We ran DFT-PBEsol on δ-Al$_3$Ni$_2$ (P$\bar{3}$m1) (strained +1.5% in shear between [1$\bar{1}$00] and [11$\bar{2}$0]) and found that its density of states within about 0.2 eV of the Fermi energy is 0.263 states/eV per atom, its strain-induced change in total energy is 0.775 meV/atom and its σ$_{shear}$ is 1.246 GPa.

When Pt$_5$CuP (P4/mmm) is calculated with DFT-HSE06 (remark: doubtful: it includes the strain energy of another functional's geometry), the ΔH$_f$ is -0.38 eV per atom.